First-principles data

Ga4SnSe7 (Pc) was studied in HSE06 with spin-orbit coupling where it matters, at 300 K, where its density of states effective mass for electrons mde with the HSE06 hybrid functional equals 0.40 m0.
BaAu₂SiSe₄ (C222₁) (carriers: electrons) was studied in HSE06 with spin-orbit coupling where it matters, at 300 K, where its density of states effective mass for electrons mde with the HSE06 hybrid functional equals 0.32 m0.
Within HSE06 with spin-orbit coupling where it matters, at 300 K, Ag2HgGeTe3S (Cm) is found to have a density of states effective mass for electrons mde with the HSE06 hybrid functional of 0.15 m0.
PtSnSe (P213) was studied in HSE06 with spin-orbit coupling where it matters, at 300 K, where its density of states effective mass for electrons mde with the HSE06 hybrid functional equals 2.57 m0.
Within HSE06 with spin-orbit coupling where it matters, at 300 K, CdGaSbTe (R3m) (carriers: electrons) is found to have a density of states effective mass for electrons mde with the HSE06 hybrid functional of 0.04 m0.
Within HSE06 with spin-orbit coupling where it matters, at 300 K, chalcopyrite AgAlS2 (I-42d) is found to have a density of states effective mass for electrons mde with the HSE06 hybrid functional of 0.24 m0.
Within HSE06 with spin-orbit coupling where it matters, at 300 K, spinel zinc gallium oxide (Fd-3m) is found to have a density of states effective mass for electrons mde with the HSE06 hybrid functional of 0.28 m0.
Within HSE06 with spin-orbit coupling where it matters, at 300 K, chalcopyrite silver indium diselenide (I-42d) is found to have a density of states effective mass for electrons mde with the HSE06 hybrid functional of 0.10 m0.
chalcopyrite BeGeP₂ was studied in HSE06 with spin-orbit coupling where it matters, at 300 K, where its density of states effective mass for electrons mde with the HSE06 hybrid functional equals 0.64 m0.
Within HSE06 with spin-orbit coupling where it matters, at 300 K, RhSbTe (P213) is found to have a density of states effective mass for electrons mde with the HSE06 hybrid functional of 2.20 m0.
Within HSE06 with spin-orbit coupling where it matters, at 300 K, In₅Se₅Br (Pmn2₁) is found to have a density of states effective mass for electrons mde with the HSE06 hybrid functional of 0.87 m0.
chalcopyrite silver indium ditelluride was studied in HSE06 with spin-orbit coupling where it matters, at 300 K, where its density of states effective mass for electrons mde with the HSE06 hybrid functional equals 0.08 m0.
pyroxene-type BiGaO₃ was studied in HSE06 with spin-orbit coupling where it matters, at 300 K, where its density of states effective mass for electrons mde with the HSE06 hybrid functional equals 0.38 m0.
Al₂Ge₂O₇ (C2/c) was studied in HSE06 with spin-orbit coupling where it matters, at 300 K, where its density of states effective mass for electrons mde with the HSE06 hybrid functional equals 0.40 m0.
BeSnSb2 (I-42d) was studied in HSE06 with spin-orbit coupling where it matters, at 300 K, where its density of states effective mass for electrons mde with the HSE06 hybrid functional equals 0.52 m0.
Within HSE06 with spin-orbit coupling where it matters, at 300 K, BaAg2SiS4 (I222) is found to have a density of states effective mass for electrons mde with the HSE06 hybrid functional of 0.29 m0.
Within HSE06 with spin-orbit coupling where it matters, at 300 K, RhAsS (P2₁3) (carriers: electrons) is found to have a density of states effective mass for electrons mde with the HSE06 hybrid functional of 5.92 m0.
Ag₂InGaTe₄ (I-4) was studied in HSE06 with spin-orbit coupling where it matters, at 300 K, where its density of states effective mass for electrons mde with the HSE06 hybrid functional equals 0.09 m0.
Within HSE06 with spin-orbit coupling where it matters, at 300 K, ZnAuGaS₃ (P1) is found to have a density of states effective mass for electrons mde with the HSE06 hybrid functional of 0.29 m0.
AgHg₂GaSe₄ (Cm) was studied in HSE06 with spin-orbit coupling where it matters, at 300 K, where its density of states effective mass for electrons mde with the HSE06 hybrid functional equals 0.10 m0.
defect chalcopyrite zinc gallium sulfide was studied in HSE06 with spin-orbit coupling where it matters, at 300 K, where its density of states effective mass for electrons mde with the HSE06 hybrid functional equals 0.24 m0.
Within HSE06 with spin-orbit coupling where it matters, at 300 K, Ba₂GeAs₂ (P2₁/c) is found to have a density of states effective mass for electrons mde with the HSE06 hybrid functional of 1.60 m0.
Mg₂Sn₂AsP₃ (C2) was studied in HSE06 with spin-orbit coupling where it matters, at 300 K, where its density of states effective mass for electrons mde with the HSE06 hybrid functional equals 0.15 m0.
cubic spinel cadmium indium oxide was studied in HSE06 with spin-orbit coupling where it matters, at 300 K, where its density of states effective mass for electrons mde with the HSE06 hybrid functional equals 0.23 m0.
Os₂Ge₃ (P-4c2) was studied in HSE06 with spin-orbit coupling where it matters, at 300 K, where its density of states effective mass for electrons mde with the HSE06 hybrid functional equals 2.52 m0.
monoclinic indium orthoniobate was studied in HSE06 with spin-orbit coupling where it matters, at 300 K, where its density of states effective mass for electrons mde with the HSE06 hybrid functional equals 2.48 m0.
cubic cadmium thioindate was studied in HSE06 with spin-orbit coupling where it matters, at 300 K, where its density of states effective mass for electrons mde with the HSE06 hybrid functional equals 0.15 m0.
antimony(III) fluoride (SbF₃) (Ama2) was studied in HSE06 with spin-orbit coupling where it matters, at 300 K, where its density of states effective mass for electrons mde with the HSE06 hybrid functional equals 4.62 m0.
AgAl₃As₂Se₂ (P-4m2) was studied in HSE06 with spin-orbit coupling where it matters, at 300 K, where its density of states effective mass for electrons mde with the HSE06 hybrid functional equals 0.17 m0.
Within HSE06 with spin-orbit coupling where it matters, at 300 K, AgIn2AsTe2 (I-4m2) is found to have a density of states effective mass for electrons mde with the HSE06 hybrid functional of 0.05 m0.
Within HSE06 with spin-orbit coupling where it matters, at 300 K, ZnIn2Te4 (I-4) is found to have a density of states effective mass for electrons mde with the HSE06 hybrid functional of 0.15 m0.
Within HSE06 with spin-orbit coupling where it matters, at 300 K, TmZnAsO (P4/nmm) (remark: without spin-orbit coupling) is found to have a density of states effective mass for electrons mde with the HSE06 hybrid functional of 0.41 m0.